methylated amorphous SiO2 with 2.8 Si-CH3/nm² and 1.4 OH/nm² (model of SiOCH), dicarbonyl(cyclopentadienyl)cobalt adsorbed, 1.45 nm² supercell by transition-state theory on HSE06-D3(BJ)//r²SCAN+rVV10 (remark: not checked against measurements; one patch of a glass that a learned potential made; the slab may have a lower form) -> molecular desorption activation energy from the local Arrhenius slope at 250 °C 0.70 eV, log10 of the molecular desorption rate constant in s⁻¹ at 150 °C 9.2, log10 of the molecular desorption rate constant in s⁻¹ at 250 °C 10.8, log10 of the molecular desorption rate constant in s⁻¹ at 350 °C 11.9, log10 of the molecular desorption rate constant in s⁻¹ at 450 °C 12.6
a free-standing (101) film of 6 cation layers cut from rutile (P42/mnm) SnO2, with 1 HCl taken up on each face per 27 Å² cell by PBEsol on r²SCAN+rVV10 geometries (remark: not checked against measurements; sensitive to the arrangement of H) -> magnitude of the vacuum potential step across the slab 0.00 eV
wurtzite gallium mononitride, fluorine-tin pair (F_N–Sn_Ga), net charge +1 e by r2SCAN meta-GGA (remark: such values missed their lab check) -> N 1s EB(defective) − EB(pristine), initial state only, single atom, 3rd highest value of 3 kinds of site at 3.1 Å from the defect centre 0.26 eV, initial-state chemical shift of the nitrogen 1s binding energy with respect to the defect-free host, averaged over 2 atoms 3.1 Å from the defect centre (2nd of 3 environments at that distance in descending order of value) 0.34 eV, initial-state N 1s core-level binding-energy shift relative to the perfect crystal (single atom 3.1 Å from the defect center, highest value among 3 inequivalent sites at that distance) 0.68 eV, initial-state chemical shift of the N 1s binding energy with respect to the defect-free host, averaged over 4 atoms located 3.2 Å from the center of the defect 0.62 eV, initial-state chemical shift of the N 1s binding energy with respect to the defect-free host, averaged over 2 atoms located 3.4 Å from the center of the defect 0.43 eV, initial-state chemical shift of the N 1s binding energy with respect to the defect-free host, averaged over 2 atoms located 3.5 Å from the center of the defect 0.34 eV
Si dangling bond (Ge, O, Si back bonds) near the interface in HfO2/SiO2/Si0.75Ge0.25(001) strained to match Si, 0.6 Å into the Si0.75Ge0.25 from interface 1, the upper (001) face of Si0.75Ge0.25 against SiO2, total charge 0, reaction: Si-H + NH3 → Si-NH2 + H2 by r2SCAN meta-GGA (remark: one path at one site in one model; an end point may not be fully relaxed; the products have a lower arrangement; not checked against measurements) -> reverse energy barrier 0.97 eV, reaction energy 2.73 eV
gallium zinc oxide (amorphous, 5 Ga per 1 Zn), Ga atom (bonded to 4 O; 2.86 Å from the defect) at an O vacancy holding one H (charge -1; as H on metal; the missing O was bonded to 2 Ga and 1 Zn; nearest metals Ga at 1.2 Å, Ga at 1.8 Å, Zn at 2.5 Å, Ga at 3.3 Å and Ga at 3.3 Å) by LAK on r²SCAN geometries (remark: such values missed their lab check; a learned potential made the glass; metals trap two of the electrons, and in HSE06 such forms are almost never as stable as charge +1) -> ⁷¹Ga quadrupolar coupling constant C_Q 28.3 MHz
the (22-41)[1-100] symmetric tilt grain boundary in hcp Os by PBEsol + SOC + Landauer transport (remark: the same calculation in r2SCAN missed its lab check) -> area-specific resistance 0.768 fΩ m², mean electron reflectance 46.9 %, area-normalised Landauer conductance, G/A 0.6102 ×10¹⁵ S/m²
formation of 2 OH* from H2O* and O* on the Rh(211) facet by r²SCAN+rVV10//rev-vdW-DF2 (remark: not checked against measurements; the slab's lower magnetic state isn't used) -> reaction energy E_rxn, non-interacting separate adsorbates -0.72 eV
amorphous InGaZnO4 (cooled at 3 K/ps), O atom (neighbours Zn at 1.95 Å (which has 4 O), In at 2.01 Å (4 O), In at 2.09 Å (5 O)), defect-free, quenched sample 2 by r2SCAN meta-GGA (remark: not checked against measurements; a learned potential made the glass) -> initial-state chemical shift of the O 1s binding energy from its mean in the defect-free film -0.14 eV
a regular Si-Si bond with added F near the interface of Si4O5N2 on Si(001), 1.0 Å into the Si from interface 1 by HSE06 hybrid DFT (remark: one site in one model; the defect moves or rebonds away from this site) -> total spin magnetic moment (q = 0) 1 μ_B, nearest-neighbour distance of the F atom (F–Si), q = 0 1.616 angstrom, IAO charge of the F atom, charge state 0 -0.54 e, largest Hirshfeld-projected spin on any one atom, an Si atom, charge state 0 0.47 μ_B
substitution of Cl⁻ for H2O in [PdCl(H2O)3]⁺ to form [PdCl2(H2O)2] in aqueous solution by PBE0-D3(BJ)/SMD//B3LYP-D4 with no outer waters (remark: the same calculation in ωB97M-V/SMD missed its lab check; the method's mean absolute error on like measurements is 8.8 log units) -> log K for binding at 25 °C 14.9
gas-phase dissociation Zn(acac)2 → Zn(acac) + acac, acac: acetylacetonato by PBE0-D3(BJ)//ωB97X-D3(BJ) (remark: not checked against measurements) -> dissociation energy at 0 K 4.19 eV
clean Si(100)-p(2×2) (buckled dimers) + 1.7 HBr/nm², recoil ejection of Br from the surface, T = 0 K, cell area A = 1.18 nm², E_recoil = 5.03 eV, outward and ⊥ surface, outermost Br bound to 1 surface Si, single trajectory by r²SCAN molecular dynamics -> potential energy change ΔV at 16.19 fs along the trajectory 0.78 eV, potential energy change ΔV at 31.59 fs along the trajectory 1.63 eV, potential energy change ΔV at 51.39 fs along the trajectory 2.56 eV, potential energy change ΔV at 77.79 fs along the trajectory 3.39 eV, potential energy change ΔV at 106.39 fs along the trajectory 3.77 eV, potential energy change ΔV at 141.59 fs along the trajectory 3.99 eV